Computed values

interstitial O near the interface of SiO2 on the polar faces of 4H-SiC, 0.6 Å into the amorphous SiO2 from interface 2, the C face, (000-1), of 4H-SiC against SiO2, bonded to 1 C + 2 Si at charge +2, bonded to 2 Si at charge -2 by TASK (remark: one site in one model; one charge is only metastable; the same calculation in HSE06 missed its lab check) => ε(+1/0) − E_VBM, 4H-SiC -1.33 eV
near-interfacial O_i defect in the Al2O3-on-4H-SiC(0001) structure, 0.4 Å into the amorphous Al2O3 from interface 2, the C face, (000-1), of 4H-SiC against Al2O3, bonded to 1 C + 2 Si at charge +2, bonded to 1 Al + 1 C at charge -2 by HSE06 hybrid DFT (remark: one site in one model; a metastable level; includes a wider rearrangement of the stack; involves a charge that breaks a bond of the interface's own; not converged with the cell's size; this method missed its lab check) => ε(0/-1) − E_VBM, 4H-SiC 1.60 eV, energy of the 4H-SiC CBM above the 0/-1 transition level 1.54 eV, thermodynamic charge-state transition energy (0/-1) measured from the valence band top of amorphous Al2O3 4.00 eV, thermodynamic transition level (0/-1), energy below the conduction band minimum of amorphous Al2O3 1.44 eV, ε(-1/-2) − E_VBM, 4H-SiC 0.49 eV, energy of the 4H-SiC CBM above the -1/-2 transition level 2.64 eV